DFT results

Hf3Nb4C3N4 in Cm was studied in GGA-PBEsol, where its electronic DOS in a window of about ±0.4 eV centered on the Fermi energy equals 0.335 states/eV per atom.
Hf5CuSn3 in P63/mcm (at 8 GPa) was studied in GGA-PBE, where its electronic DOS in a window of about ±0.4 eV centered on the Fermi energy equals 0.661 states/eV per atom.
iron nickel selenide (FeNi2Se4) in Fd-3m was studied in GGA-PBEsol, where its electronic DOS in a window of about ±0.4 eV centered on the Fermi energy equals 0.612 states/eV per atom.
NbW2MoS8 in Imm2 (-3% uniaxial strain along [001]) was studied in PBE+D3(BJ) (remark: doubtful: the average over energy may be far from the value at the Fermi level itself, and can even change the other way), where its electronic DOS in a window of about ±0.4 eV centered on the Fermi energy equals 0.249 states/eV per atom.
Within r²SCAN, Sb4SeS in Pc (fixed Bi4SeS cell) is found to have an electronic DOS in a window of about ±0.4 eV centered on the Fermi energy of 0.466 states/eV per atom.
Within GGA-PBEsol, scandium barium silver oxide (ScBa2Ag3O7) in Pmmm (at a pressure of 8 GPa) is found to have an electronic DOS in a window of about ±0.4 eV centered on the Fermi energy of 0.151 states/eV per atom.
Cd6S5Se in P-3m1 was studied in GGA-PBEsol (remark: doubtful), where its electronic DOS in a window of about ±0.4 eV centered on the Fermi energy equals 0.097 states/eV per atom.
the Mn-Fe-Ni compound MnFe2Ni3 in C2/m (-1% isotropic strain within the (100) plane) was studied in BLYP, where its electronic DOS in a window of about ±0.4 eV centered on the Fermi energy equals 0.987 states/eV per atom, its near-E_F spin polarization equals 4.42 % and its largest atomic spin magnetic moment equals 2.693 μB.
SnGe4Pb in P21 was studied in r²SCAN, where its electronic DOS in a window of about ±0.4 eV centered on the Fermi energy equals 0.073 states/eV per atom.
niobium aluminum nitride (Nb4AlN3) in P6_3/mmc was studied in GGA-PBEsol, where its electronic DOS in a window of about ±0.4 eV centered on the Fermi energy equals 0.408 states/eV per atom.
magnesium ruthenium oxide (MgRuO3) in Pnma was studied in GGA-PBE, where its electronic DOS in a window of about ±0.4 eV centered on the Fermi energy equals 0.731 states/eV per atom, its near-E_F spin polarization equals -3.88 %, its largest atomic spin magnetic moment equals 0.091 μB and its ΔE relative to R-3 equals 4.55 meV/atom.
vanadium tin silicide (V10Sn3Si3) in P-62m (-3.6% biaxial strain parallel to (10-10), zero out-of-plane strain) was studied in r²SCAN, where its electronic DOS in a window of about ±0.4 eV centered on the Fermi energy equals 0.715 states/eV per atom and its average of the two in-plane principal stresses (tension taken as positive) equals -15.88 GPa.
Within LDA (VWN), hafnium niobium oxide (Hf3NbO8) in Pm-3m (at a pressure of 4.5 GPa) (remark: doubtful: the average over energy may be far from the value at the Fermi level itself, and can even change the other way) is found to have an electronic DOS in a window of about ±0.4 eV centered on the Fermi energy of 0.323 states/eV per atom.
hafnium tantalum tungsten carbide (HfTa2WC4) in R3m (-3% isotropic strain within the (0001) plane) was studied in AM05, where its electronic DOS in a window of about ±0.4 eV centered on the Fermi energy equals 0.301 states/eV per atom.
Within r²SCAN, titanium platinum nickel silicide (Ti4PtNi3Si4) in Pm (+2.4% isotropic strain within the (001) plane) (remark: doubtful: the average over energy may be far from the value at the Fermi level itself, and can even change the other way) is found to have an electronic DOS in a window of about ±0.4 eV centered on the Fermi energy of 0.496 states/eV per atom.
W2Ta2Se7Te in P3m1 was studied in PBE+D3(BJ), where its electronic DOS in a window of about ±0.4 eV centered on the Fermi energy equals 0.386 states/eV per atom.
Ga2In3BN6 in Amm2 was studied in GGA-PBEsol (remark: doubtful), where its electronic DOS in a window of about ±0.4 eV centered on the Fermi energy equals 0.115 states/eV per atom.
Within LAK, platinum cobalt nickel silicide (Pt6CoNiSi8) in Cm is found to have an electronic DOS in a window of about ±0.4 eV centered on the Fermi energy of 0.233 states/eV per atom.
Within WC, platinum gallium aluminum phosphide (Pt10GaAlP2) in Pmmm (+3% [100] uniaxial strain, lateral dimensions fixed) is found to have an electronic DOS in a window of about ±0.4 eV centered on the Fermi energy of 0.212 states/eV per atom.
lithium manganese oxide (LiMn2O3) in C2/c (+3% biaxial strain parallel to (100), zero out-of-plane strain) was studied in GGA-PBEsol (remark: not the ground state; doubtful), where its electronic DOS in a window of about ±0.4 eV centered on the Fermi energy equals 0.368 states/eV per atom, its near-E_F spin polarization equals 9.39 % and its strain energy E_s equals 17.20 meV/atom.
molybdenum carbide (Mo6C5) in C2/m (+3% [100] uniaxial strain, lateral dimensions fixed) was studied in GGA-PBEsol, where its electronic DOS in a window of about ±0.4 eV centered on the Fermi energy equals 0.604 states/eV per atom, its strain energy E_s equals 10.82 meV/atom and its uniaxial normal stress (compression negative) equals 10.74 GPa.
Within WC, Pt2SeTe3 in P-1 (remark: doubtful) is found to have an electronic DOS in a window of about ±0.4 eV centered on the Fermi energy of 0.352 states/eV per atom.
Ag2CuSn in Pm (+1.6% uniaxial strain along [010]) was studied in rev-vdW-DF2, where its electronic DOS in a window of about ±0.4 eV centered on the Fermi energy equals 0.260 states/eV per atom.
the Zr-Ti-Re compound ZrTi3Re8 in P3m1 (under +2.25% shear between [11-20] and [1-100]) was studied in GGA-PBEsol, where its electronic DOS in a window of about ±0.4 eV centered on the Fermi energy equals 1.053 states/eV per atom, its strain energy E_s equals 1.649 meV/atom and its shearing stress equals 1.424 GPa.